{"formula": "Zr2Co2Li", "sg": "Immm", "xc": "r²SCAN", "density of states N(E) averaged over approximately E_F ± 0.4 eV [states/eV per atom]": 0.779}
{"formula": "Ca2ZnGa3Al4", "sg": "P-4m2", "xc": "r²SCAN", "remark": "doubtful", "density of states N(E) averaged over approximately E_F ± 0.4 eV [states/eV per atom]": 0.210}
{"formula": "trigonal BaPtBiO6", "sg": "P312", "case": "sulfur substituting for oxygen, substitution level 1/18", "xc": "r²SCAN", "density of states N(E) averaged over approximately E_F ± 0.4 eV [states/eV per atom]": 0.591}
{"formula": "cubic Ba2CoPtO6", "sg": "Fm-3m", "case": "cadmium substituting for cobalt, substitution level 1/4", "xc": "HSE06", "remark": "not the ground state", "density of states N(E) averaged over approximately E_F ± 0.4 eV [states/eV per atom]": 0.157, "spin polarization near E_F [%]": -99.97, "total magnetization of the cell [Bohr magnetons]": 17, "largest local spin magnetic moment μ_spin [Bohr magnetons]": 3.135}
{"formula": "Pd6Sn2Te", "sg": "P-62m", "case": "neutral Sn vacancy, 27-atom cell", "xc": "PBEsol", "density of states N(E) averaged over approximately E_F ± 0.4 eV [states/eV per atom]": 0.351}
{"formula": "monoclinic Ti10PdSb5", "sg": "C2", "xc": "OFR2", "density of states N(E) averaged over approximately E_F ± 0.4 eV [states/eV per atom]": 0.932}
{"formula": "trigonal Pt4Cu2Al9", "sg": "P3m1", "xc": "PBEsol", "density of states N(E) averaged over approximately E_F ± 0.4 eV [states/eV per atom]": 0.202}
{"formula": "rhombohedral Ba3Ti4O9", "sg": "R-3m", "xc": "GAM", "density of states N(E) averaged over approximately E_F ± 0.4 eV [states/eV per atom]": 0.383, "spin polarization near E_F [%]": 56.86, "largest local spin magnetic moment μ_spin [Bohr magnetons]": 0.806}
{"formula": "MgLa2Ni4Ge3", "sg": "P-4m2", "case": "neutral Ni-on-La antisite, 30-atom cell", "xc": "BEEF-vdW", "density of states N(E) averaged over approximately E_F ± 0.4 eV [states/eV per atom]": 0.703}
{"formula": "Zn2Cr3O8", "sg": "C2/m", "xc": "r²SCAN", "density of states N(E) averaged over approximately E_F ± 0.4 eV [states/eV per atom]": 0.308, "spin polarization near E_F [%]": 100, "largest local spin magnetic moment μ_spin [Bohr magnetons]": 1.964}
{"formula": "tetragonal Sc5PdGa4", "sg": "P4/mmm", "case": "neutral scandium-on-palladium antisite defect, supercell of 40 atoms", "xc": "PBEsol", "density of states N(E) averaged over approximately E_F ± 0.4 eV [states/eV per atom]": 0.674}
{"formula": "tetragonal Ta4WCr", "sg": "P4/mmm", "case": "neutral missing tantalum atom (next to 1 Cr, 9 Ta and 4 W), supercell of 24 atoms", "xc": "r2SCAN+rVV10", "density of states N(E) averaged over approximately E_F ± 0.4 eV [states/eV per atom]": 0.951, "spin polarization near E_F [%]": -12.97, "total magnetization of the cell [Bohr magnetons]": 2.748, "largest local spin magnetic moment μ_spin [Bohr magnetons]": 1.774}
{"formula": "tetragonal Ti4MnSe8", "sg": "I-4m2", "case": "neutral interstitial titanium, supercell of 26 atoms", "xc": "PBEsol", "density of states N(E) averaged over approximately E_F ± 0.4 eV [states/eV per atom]": 0.667, "spin polarization near E_F [%]": 7.58, "total magnetization of the cell [Bohr magnetons]": 11.27, "largest local spin magnetic moment μ_spin [Bohr magnetons]": 4.058}
{"formula": "A15 Mo3Al", "sg": "Pm-3n", "case": "Pd substituting for Al, 1 in 8", "xc": "PBEsol", "density of states N(E) averaged over approximately E_F ± 0.4 eV [states/eV per atom]": 0.514}
{"formula": "monoclinic In4NAs2Bi", "sg": "Cm", "xc": "PBEsol", "density of states N(E) averaged over approximately E_F ± 0.4 eV [states/eV per atom]": 0.208}
{"formula": "SrCa2Ga9", "sg": "R-3m", "xc": "r²SCAN", "density of states N(E) averaged over approximately E_F ± 0.4 eV [states/eV per atom]": 0.399, "maximum zone-centre vibrational frequency of the computational cell [cm⁻¹]": 208.3}
{"formula": "hexagonal Nb2PtGa3", "sg": "P6_3/mmc", "xc": "r2SCAN+rVV10+SOC", "density of states N(E) averaged over approximately E_F ± 0.4 eV [states/eV per atom]": 0.366}
{"formula": "Cd2SnSiAs4", "sg": "I-42m", "xc": "PBEsol", "density of states N(E) averaged over approximately E_F ± 0.4 eV [states/eV per atom]": 0.155}
{"formula": "hexagonal U3Fe2NiAl3", "sg": "P-62m", "case": "cadmium substituting for aluminum, substitution level 1/9", "xc": "LDA", "density of states N(E) averaged over approximately E_F ± 0.4 eV [states/eV per atom]": 1.758, "spin polarization near E_F [%]": 33.02, "total magnetization of the cell [Bohr magnetons]": 8.222, "largest local spin magnetic moment μ_spin [Bohr magnetons]": 1.131}
{"formula": "orthorhombic Y5Ni2As", "sg": "Fmmm", "case": "neutral interstitial arsenic, supercell of 32 atoms", "xc": "r²SCAN", "density of states N(E) averaged over approximately E_F ± 0.4 eV [states/eV per atom]": 0.794}
{"formula": "triclinic Sc2Hf2N3", "sg": "P-1", "case": "neutral scandium-on-hafnium antisite defect, supercell of 28 atoms", "xc": "PBEsol", "density of states N(E) averaged over approximately E_F ± 0.4 eV [states/eV per atom]": 0.315}
{"formula": "trigonal Zr2O", "sg": "P-3m1", "case": "nitrogen substituting for oxygen, substitution level 1/9", "xc": "PBEsol", "density of states N(E) averaged over approximately E_F ± 0.4 eV [states/eV per atom]": 0.438}
{"formula": "tetragonal Ni12Sn3Bi", "sg": "P4/mmm", "case": "zinc substituting for nickel (site 3 of 5), 4.17% Zn doping", "xc": "r2SCAN+rVV10", "density of states N(E) averaged over approximately E_F ± 0.4 eV [states/eV per atom]": 0.616}
{"formula": "SrAuP", "sg": "P-6m2", "case": "Ag substituting for Au, 12.5% Ag", "xc": "PBEsol", "density of states N(E) averaged over approximately E_F ± 0.4 eV [states/eV per atom]": 0.237}
{"formula": "cubic PdNiIn2", "sg": "Fm-3m", "case": "neutral nickel-on-palladium antisite defect, supercell of 32 atoms", "xc": "LDA", "density of states N(E) averaged over approximately E_F ± 0.4 eV [states/eV per atom]": 0.464}
{"formula": "MgGa12", "sg": "Im-3", "case": "neutral Mg-on-Ga antisite, 26-atom cell", "xc": "OFR2", "density of states N(E) averaged over approximately E_F ± 0.4 eV [states/eV per atom]": 0.348}
{"formula": "tetragonal Y3Pd2Zn", "sg": "P4/mmm", "case": "cobalt substituting for palladium, substitution level 1/8", "xc": "PBEsol", "density of states N(E) averaged over approximately E_F ± 0.4 eV [states/eV per atom]": 0.707}
{"formula": "rhombohedral Zr4RhCu3", "sg": "R-3m", "case": "platinum substituting for rhodium, substitution level 1/4", "xc": "r2SCAN+SOC", "density of states N(E) averaged over approximately E_F ± 0.4 eV [states/eV per atom]": 0.833}
{"formula": "Sc3SiTe2", "sg": "C2/m", "case": "I substituting for Te (site 2 of 3), 1 in 12", "xc": "r²SCAN", "density of states N(E) averaged over approximately E_F ± 0.4 eV [states/eV per atom]": 0.429}
{"formula": "tetragonal AgAl4", "sg": "I4/m", "case": "lead substituting for aluminum (site 1 of 2), substitution level 1/32", "xc": "SOGGA11", "density of states N(E) averaged over approximately E_F ± 0.4 eV [states/eV per atom]": 0.389}
{"formula": "tetragonal rutile vanadium dioxide", "case": "lead substituting for vanadium, substitution level 1/8", "xc": "HSE06", "density of states N(E) averaged over approximately E_F ± 0.4 eV [states/eV per atom]": 0.004, "total magnetization of the cell [Bohr magnetons]": 7, "largest local spin magnetic moment μ_spin [Bohr magnetons]": 0.953}
{"formula": "Y5InGa2", "sg": "I4/mcm", "case": "neutral Y vacancy (4-fold site), 32-atom cell", "xc": "HSE06", "density of states N(E) averaged over approximately E_F ± 0.4 eV [states/eV per atom]": 0.563}